ordered Mg0.5Zn0.5Se [P-4m2], Sc incorporated on the Mg sublattice, ordered alloy; r2SCAN+rVV10; shortest Sc–Se separation, defect charge +1 2.58 Å; off-center displacement of Sc (charge state +1) 0.01 Å; shortest Sc–Se separation, defect charge 0 2.62 Å; off-center displacement of Sc (charge state 0) 0.01 Å